Crystal & Symmetry & System & Functional & Result \\
\hline
tetragonal MgLa4Cu & P4/mmm, no. 123 & - & GGA-PBEsol & softest optical mode frequency at q = 0 (negative if unstable) 41.13 cm^-1 \\
tetragonal Ba2HfSe4 & I4/mmm, no. 139 & +1.5% (001) biaxial strain & DD-RSH-CAM & calculated minimum direct energy gap 1.638 eV \\
Sc4SiSe3 & I4/mmm & -2% uniaxial strain along [100] & GGA-PBEsol & cell volume per atom 19.4 A^3/atom \\
trigonal MgHg5Se4Te2 & P3m1, no. 156 & (0001) plane strained biaxially by +2%, remaining dimensions unchanged & PET-MAD-S 1.6 (machine-learned potential) & softest optical mode frequency at q = 0 (negative if unstable) 15.76 cm^-1 \\